First-principles data

Formula; Case; Theory; Remark; O 1s core-electron binding energy (CEBE) from the adsorbate-free substrate's vacuum level on a scale anchored to one measured line [eV]; ΔBE(O 1s) vs. the substrate peak [eV]; Initial-state component of the O 1s binding energy shift with respect to the substrate line [eV]; O 1s final-state shift vs. the substrate line [eV]
α-cristobalite SiO2(101) surface with 4.9 single silanol groups per nm²; "O atom (in Cl2HMoO2; bonded to Mo) of the adsorbed product of the step O-MoOCl3* + H2O → O-MoOCl2(OH)* + HCl (earlier: MoOCl4 binds at O-H and loses Cl as HCl), coverage 0.61 × 10¹⁴ cm⁻²"; r2SCAN ΔSCF on r2SCAN+rVV10 geometries; "its lab check passed, but had no case like this; the product may have lower forms"; 537.65; -0.32; 1.28; -1.60